DFT results

Ga2 In2 O8 Sn1 [P-1]
functional: HSE06
remark: doubtful: it relaxed to a cell whose proportions differ from the given one's by over 8%
computed width of the largest electronic gap close to EF: 3.052 eV
computed energy gap between occupied and unoccupied states: 3.052 eV

F6 Mo1 Sr1 [I4/m]
functional: BEEF-vdW
magnetization M: 0.25 μB per atom

Al3 Rh2 Ru1 [P4/mmm], Pb_Al (8-fold site), 1/12 substitution
functional: GAM
average DOS within approximately ±0.4 eV of the Fermi level: 0.311 states/eV per atom

Mo1 Ni2 Si2 [P4/mbm], As_Si, 1/12 substitution
functional: r²SCAN
substitution energy E_sub: 1.43 eV

Al4 As1 N2 P1 [P3m1], Li_i[0], vs. pure elements, 32 atoms/cell
functional: PBEsol
formation energy: 0.39 eV

In2 Sc1 Se4 [R-3m]
functional: HSE06+D3(BJ)
remark: doubtful: it includes the strain energy of another functional's geometry
E_form: -0.98 eV per atom

wurtzite-stannite Cu2CdSiSe4
functional: DD-RSH-CAM
computed width of the largest electronic gap close to EF: 2.031 eV
computed energy gap between occupied and unoccupied states: 2.031 eV

Al1 Co1 Cu1 Ni1 [F-43m]
functional: EAM (force field)
Hill shear modulus: 36.16 GPa
Young's modulus (Voigt–Reuss–Hill average): 98.50 GPa
C11: 129.5 GPa
C12: 113.5 GPa
C44: 86.05 GPa
Poisson's ratio (Voigt–Reuss–Hill average): 0.362

Ge2 Mg2 P3 Sb1 [C2]
functional: SevenNet-l3i5 (machine-learned potential)
E_form: -0.23 eV per atom

Ba1 Cs2 S4 Sn2(0 1 0) surface [C2/m], 6.2 Å thick film
functional: PBEsol
surface energy per unit area: 0.36 J m-2

At2 F1 La1 [R3m], 2D sheet, 1-layer
functional: rVV10
E_form: -2.39 eV per atom

Bi5SbS3Te6, Se substituting for Te (site 2 of 6) in a sheet, 1 in 12
functional: HSE06
computed width of the largest electronic gap close to EF: 1.193 eV
computed energy gap between occupied and unoccupied states: 1.193 eV